Computed values

r2SCAN+rVV10 gives an unsupported 6-cation-layer ZrO<sub>2</sub> (100) slab cleaved from the antipolar Pbca phase (both surfaces with 2 × (2 F in place of one O) per 27 Å² cell each, indexed to a 10.1 Å × 5.3 Å × 5.1 Å cell) (remark: not checked against measurements; the k-mesh can miss a band edge) an electron affinity (from the bulk band edge, mean of both faces) of 3.73 eV.